At the GGA-PBEsol level, Rb2K2OBr2 (space group I4/mmm, No. 139) shows a Hill shear modulus of 8.29 GPa, a VRH-averaged elastic modulus E of 21.28 GPa, a single-crystal elastic constant C11 of 36.93 GPa, a single-crystal elastic constant C12 of 7.19 GPa and a single-crystal elastic constant C13 of 7.09 GPa.
At the SevenNet-0 (machine-learned potential) level, Al4BSb5 (space group R3m, No. 160) shows a Hill shear modulus of 16.44 GPa, a VRH-averaged elastic modulus E of 44.50 GPa, a single-crystal elastic constant C11 of 70.74 GPa, a single-crystal elastic constant C12 of 37.26 GPa, a single-crystal elastic constant C13 of 37.99 GPa and a single-crystal elastic constant C33 of 91.01 GPa.
According to GGA-PBEsol, In4NPAs2 (space group Amm2, No. 38) has a Hill shear modulus of 25.93 GPa, a VRH-averaged elastic modulus E of 68.99 GPa, a VRH Poisson's ratio of 0.330, a calculated Vickers hardness (empirical relation) of 3.916 GPa, a longitudinal sound speed in the polycrystalline material of 4.240 km/s and an isotropic aggregate VS of 2.136 km/s.
According to PET-MAD-S 1.6 (machine-learned potential), CuAg2Al (space group I4/mmm, No. 139) has a Hill shear modulus of 34.57 GPa, a VRH-averaged elastic modulus E of 93.25 GPa, a single-crystal elastic constant C11 of 124.9 GPa, a single-crystal elastic constant C12 of 98.91 GPa, a single-crystal elastic constant C13 of 90.69 GPa and a single-crystal elastic constant C33 of 117.1 GPa.